Computed values

Q: What does r2SCAN meta-GGA give for Sr2NiPdS4 (space group C2/m)?
A: The avg. NN distance at the S site (2 neighbors) is 2.297 angstrom.